Simulation summary

At the LDA+U level, SrAgCrTe3 (P21/m) shows a magnetic moment of 0.50 Bohr magnetons per atom.
At the r2SCAN+rVV10 level, MnPd4Pt (C2/m) (remark: not the ground state) shows a magnetic moment of 0.92 Bohr magnetons per atom.
According to r2SCAN, a (110)-cut slab of Mn2FeGe (thickness ≈ 8 Å, Re substituted for the outermost Mn) has a magnetic moment of 1.06 Bohr magnetons per atom.
At the HISS level, the Mn2Fe2Co(11-20) surface (R3m, #160) (4.8 Å thick) shows a magnetic moment of 2.60 Bohr magnetons per atom.
According to PBEsol, a (100)-cut slab of YNiSiN (~7 Å thick, indexed on the ordered crystal's axes, outermost Ni replaced by Cu) (remark: doubtful) has a magnetic moment of 0.04 Bohr magnetons per atom.
According to HSE06, the (100) surface of Ni4Cu5 (I4/mmm) (11.2 Å film) (remark: doubtful: the cells may be in different spin or electronic states, so their differences needn't come from the stated change) has a magnetic moment of 0.38 Bohr magnetons per atom.
According to HSE06, the K2RuBr6(001) surface (C2/m, #12) (11.8 Å thick) has a magnetic moment of 0.22 Bohr magnetons per atom.
At the r2SCAN level, a (0001)-cut slab of Co (thickness ≈ 10 Å, Ir substituted for the outermost Co) shows a magnetic moment of 1.24 Bohr magnetons per atom.
According to rVV10, a 2D form of Li2UBr6 (P-31c, #163) (2-layer) (remark: not the ground state) has a magnetic moment of 0.22 Bohr magnetons per atom.
At the WC level, a (11-20)-cut slab of Rh2CoAl (ca. 8 Å thick) shows a magnetic moment of 0.38 Bohr magnetons per atom.
According to PBEsol+SOC, the GdPt2In(10-10) surface (P6_3/mmc, #194) (7.9 Å thick) has a magnetic moment of 1.76 Bohr magnetons per atom.
According to PBEsol, a (10-10) film of Mn2Ge (about 14 Å thick, with Fe for the outermost Mn) has a magnetic moment of 1.47 Bohr magnetons per atom.
At the r2SCAN level, the Fe5Pt3PdNi(110) surface (P4mm, #99) (7.5 Å thick) shows a magnetic moment of 1.82 Bohr magnetons per atom.
At the HISS level, Fe6AlGaSi4 (P6/mmm, #191) shows a magnetic moment of 1.05 Bohr magnetons per atom.
At the r2SCAN level, MnFe3Co3 (Fmm2, #42) shows a magnetic moment of 2.46 Bohr magnetons per atom.
According to PBEsol, the CaLaCo4P4(101) surface (P4/mmm, #123) (14.2 Å thick) has a magnetic moment of 0.10 Bohr magnetons per atom.
According to PBEsol, the Fe8Zn(100) surface (I4/mmm, #139) (8.4 Å thick) has a magnetic moment of 2.13 Bohr magnetons per atom.
At the PBEsol level, Hf2FeCo6 (C2/m, #12) shows a magnetic moment of 0.86 Bohr magnetons per atom.
At the WC level, Ni3Pd3AgBi (Amm2, #38) shows a magnetic moment of 0.10 Bohr magnetons per atom.
According to r2SCAN, CoNi2Pd4Sb (P4/mmm, #123) has a magnetic moment of 0.49 Bohr magnetons per atom.
According to r2SCAN, the Sc5IrIn4(110) surface (P4/mmm, #123) (4.5 Å thick) has a magnetic moment of 0.00 Bohr magnetons per atom.
According to rMS-RPBEl, Zn2Cr3O8 (C2/m, #12) has a magnetic moment of 0.46 Bohr magnetons per atom.
At the PBEsol level, CsRbMgCrH6 (P3m1) shows a magnetic moment of 0.20 Bohr magnetons per atom.
According to HSE06, the (100) surface of YFeB (P4/nmm) (3.5 Å film) has a magnetic moment of 0.67 Bohr magnetons per atom.
At the rVV10 level, U2Co2Sn (P4/mbm) shows a magnetic moment of 0.35 Bohr magnetons per atom.
According to r2SCAN, a (10-10)-cut slab of Zr6CuAs2 (~13 Å thick, indexed on the ordered crystal's axes, outermost Zr replaced by Ti) has a magnetic moment of 0.28 Bohr magnetons per atom.
At the PBEsol level, Na2MoCl5F (Cm) shows a magnetic moment of 0.22 Bohr magnetons per atom.
At the r2SCAN level, a (100)-cut slab of W2Pt4Ni3 (~8 Å thick, indexed on the ordered crystal's axes, outermost Ni replaced by Co) shows a magnetic moment of 0.17 Bohr magnetons per atom.
At the PBEsol level, RuCo3 (P-3m1, #164) shows a magnetic moment of 1.11 Bohr magnetons per atom.
According to PBEsol, the MnFe4(001) surface (I4/mmm, #139) (21.0 Å thick) has a magnetic moment of 2.01 Bohr magnetons per atom.
According to HSE06, the Pb2RuBiO6(001) surface (P2_1/c, #14) (4.2 Å thick) (remark: not the ground state) has a magnetic moment of 0.10 Bohr magnetons per atom.
According to LDA, a sheet of HfZrVS6 (R3) (2 layers) has a magnetic moment of 0.11 Bohr magnetons per atom.